Simulation summary

DFT (r2SCAN) run on Np₂Ir₃Ga [P6₃/mmc] finished: bulk modulus = 176 GPa
DFT (r2SCAN) run on Na₃Sr₉Ag₂ [P3̄m1] finished: bulk modulus = 13 GPa
r2SCAN+rVV10 run on TlBF₄ [Pnma] finished: bulk modulus = 26 GPa [experimental value: bulk modulus = 16.8 GPa]
r2SCAN+U run on MnSeO₃ [P2₁/c] finished: bulk modulus = 59 GPa
DFT (r2SCAN) run on PrPd₂PtB [P4mm] finished: bulk modulus = 155 GPa
DFT (r2SCAN) run on Hf₂₄InSi₁₅ [Imm2] finished: bulk modulus = 147 GPa
DFT (r2SCAN) run on La₁₈Mn₈SiSb₃₆ [C2] finished: bulk modulus = 56 GPa
DFT-PBEsol run on La3AlGe [Pmc21] finished: bulk modulus = 53 GPa
DFT (r2SCAN) run on Er₃Pd₈Sb₄ [Fm3̄m] finished: bulk modulus = 129 GPa
r2SCAN+rVV10 run on B2 TiBe finished: bulk modulus = 132 GPa
DFT (r2SCAN) run on TiMnSi2 [Pbam] finished: bulk modulus = 156 GPa
DFT (r2SCAN) run on Ba3Mo2O8 [C2/c] finished: bulk modulus = 61 GPa
DFT (r2SCAN) run on ScPt6Sb [P4/mmm] finished: bulk modulus = 214 GPa
DFT (r2SCAN) run on Th₂Al₃Si [Pmm2] finished: bulk modulus = 96 GPa
r2SCAN+rVV10 run on SrIrBe [P4/nmm] finished: bulk modulus = 34 GPa
r2SCAN+rVV10 run on Cs₂PdAuBr₆ [I4/mmm] finished: bulk modulus = 31 GPa
r2SCAN+rVV10 run on Sc₂OsAl [P4/mmm] finished: bulk modulus = 120 GPa
DFT (r2SCAN) run on Ba₂SiO₄ [Pnma] finished: bulk modulus = 65 GPa
r2SCAN+rVV10 run on AgIn₃As₂Se₂ [Fmm2] finished: bulk modulus = 56 GPa
DFT (r2SCAN) run on Sc₂ZrAg [P4/mmm] finished: bulk modulus = 78 GPa
DFT (r2SCAN) run on Mg₁₆Co₁₅SnGe₁₆ [I4̄2m] finished: bulk modulus = 87 GPa
r2SCAN+rVV10 run on BaAc5Se8 [I-4] finished: bulk modulus = 62 GPa
DFT (r2SCAN) run on PaTiTc2 [Fm-3m] finished: bulk modulus = 179 GPa
r2SCAN+rVV10 run on Cu₂In₂TeS₃ [C2] finished: bulk modulus = 69 GPa